First-principles data

Sc₂InGaN₄ (Amm2) | PBEsol on HSE06 bands with spin–orbit coupling | orientation-averaged electron mobility at room temperature: 683.0 cm2/V·s | μ_n (∥ stress, 300 K): 711.0 cm2/V·s | average μ_e perpendicular to the stress direction at room temperature: 669.0 cm2/V·s | hole mobility at room temperature averaged over x, y and z: 43.72 cm2/V·s | μ_h along the stress axis at room temperature: 44.60 cm2/V·s | average hole mobility perpendicular to the stress at room temperature: 43.28 cm2/V·s
BaO₃ (Aea2), pressure: 2.5 GPa | PBEsol | min. optical phonon freq. at Γ (imag. as negative): 35.33 cm^-1 | one-third of the trace of the high-frequency dielectric tensor: 3.334 | static refractive index n(0) averaged over directions: 1.826